As1 Ba1 (#187) by SCAN (remark: doubtful: it includes the strain energy of another functional's geometry) => formation energy -1.2 eV atom⁻¹